As1 Ga4 In1 Sb4 (#8), neutral Ga vacancy (VGa) (site 4 of 4), 30-atom cell by vdW-DF-C09 => computed gap between filled and empty levels 0.000 eV
Sn1 Te8 Ti4 (#166) by vdW-DF2 => computed gap between filled and empty levels 0.000 eV
Cd9Al2Zn13O24 (P3), far pair by HSE06 => computed gap between filled and empty levels 0.000 eV
beta-CoSO4, P dopant on an O site (PO) (3-fold site), 1 in 32 by GGA-PBEsol (remark: not the ground state) => computed gap between filled and empty levels 0.087 eV
Ge (#96), Ni on a lattice site (NiGe) (site 1 of 2), 1 in 48 by r²SCAN => computed gap between filled and empty levels 0.089 eV
As1 Ca1 P2 (#2), neutral P vacancy (VP) (3-fold site), 32-atom cell by GGA-PBEsol => computed gap between filled and empty levels 0.000 eV
Ag3 P1 Se4 (#31), Au dopant on a P site (AuP), 1 in 4 by GGA-PBEsol => computed gap between filled and empty levels 0.000 eV
Al1 Li1 Mo2 O8 (#2), Ta dopant on a Mo site (TaMo) (site 1 of 2), 1 in 8 by r2SCAN0 => computed gap between filled and empty levels 3.898 eV, net spin moment of the cell 1 μB, largest spin moment on one atom 0.836 μB
Sb4 Sn3 (#215), neutral native Sn interstitial (Sn_i), 28-atom cell by HSE06 => computed gap between filled and empty levels 0.000 eV
In2 P1 Sb1 (#1), neutral P vacancy (VP) (site 1 of 2), 36-atom cell by HSE06 (remark: doubtful: a missing or small moment may come from starting with too little spin, or none) => computed gap between filled and empty levels 0.000 eV
As1 Ga7 Sb6 (#44) by SCAN+rVV10 => computed gap between filled and empty levels 0.000 eV
Ag1 La3 O6 (#10) by RS-DDH => computed gap between filled and empty levels 2.768 eV
2H-WTe2 (P63/mmc), Li substituting for W, 1 in 8 by mBJ => computed gap between filled and empty levels 0.000 eV
As2 Ga1 In6 P5 (#8), neutral In vacancy (VIn) (site 3 of 6), 42-atom cell by optB88-vdW => computed gap between filled and empty levels 0.000 eV
Ge5 Si11 (#156), As dopant on a Ge site (AsGe) (site 3 of 5), 1 in 20 by GFN1-xTB (tight binding) => computed gap between filled and empty levels 0.000 eV
Al3 As5 Ga1 In1 (#8), neutral As vacancy (VAs) (site 2 of 5), 30-atom cell by HSE06 => computed gap between filled and empty levels 0.000 eV
Pd2 Se1 Te3 (#4), neutral Pd vacancy (VPd) (next to 2 Se and 4 Te), 24-atom cell by HSE06 => computed gap between filled and empty levels 0.000 eV
H1 O2 Rb1 S1 (#12), N dopant on an O site (NO) (site 2 of 3), 1 in 16 by HSE06 => computed gap between filled and empty levels 2.181 eV, net spin moment of the cell 1 μB, largest spin moment on one atom 0.473 μB
As4 Ga8 P1 Sb3 (#8), neutral Ga vacancy (VGa) (site 5 of 8), 32-atom cell by PBE0 (remark: doubtful: the step to a band edge, which was taken from another method's bands, may not hold here) => computed gap between filled and empty levels 0.000 eV
Au1 O1 Sc1 Se1 (#4), neutral Se antisite on the Au site (SeAu) (6-fold site), 32-atom cell by HSE06 (remark: doubtful: the cell, or its vacuum, may be too small for this result) => computed gap between filled and empty levels 0.000 eV, net spin moment of the cell 0.000 μB, largest spin moment on one atom 0.000 μB
beta-PbO2 (#136), Lu dopant on a Pb site (LuPb), 12.5% Lu by GGA-PBEsol => computed gap between filled and empty levels 0.000 eV
Li2 O13 Ti6 (#12), N dopant on an O site (NO) (site 2 of 7), 3.85% N by PBE0 => computed gap between filled and empty levels 2.868 eV, net spin moment of the cell 1 μB, largest spin moment on one atom 0.583 μB
Ca1 Ga4 O7 (#15), Mo dopant on a Ga site (MoGa) (site 2 of 2), 1 in 16 by LC-ωPBE => computed gap between filled and empty levels 6.614 eV, net spin moment of the cell 1 μB
MgMoN2 (P63/mmc), Hf substituting for Mo, 12.5% Hf by GGA-PBEsol => computed gap between filled and empty levels 0.000 eV
Se3 Y4 Zn1 (#221) by vdW-DF3-opt2 => computed gap between filled and empty levels 0.000 eV
SbP5 (Cm), Te substituting for P (site 2 of 5), 1 in 30 by HSE06+D3(BJ) => computed gap between filled and empty levels 0.000 eV
Ni1 Se2, neutral Se antisite on the Ni site (SeNi) in a sheet, 36-atom cell by vdW-DF3-opt1 => computed gap between filled and empty levels 0.170 eV
Al1 In3 P3 Sb1 (#6), neutral native Sb interstitial (Sb_i), 32-atom cell by GGA-PBEsol => computed gap between filled and empty levels 0.000 eV
Cs2BrClF2 (I4mm), neutral F vacancy (next to 1 Cl and 5 Cs), 30-atom cell by RS-DDH => computed gap between filled and empty levels 4.088 eV, net spin moment of the cell 1 μB, largest spin moment on one atom 0.508 μB
Ba1 H4 O4 P2 (#68), neutral H vacancy (VH), 44-atom cell by BEEF-vdW => computed gap between filled and empty levels 1.595 eV
Ge4Sb4S5Te5 (P1) by sX-LDA (remark: doubtful: the k-points may have missed a band edge, or a crossing of bands) => computed gap between filled and empty levels 0.075 eV
Si3Ge2Sn (Cm), N substituting for Ge (next to 1 Ge, 1 Si and 2 Sn), 1 in 12 by HSE06 => computed gap between filled and empty levels 0.000 eV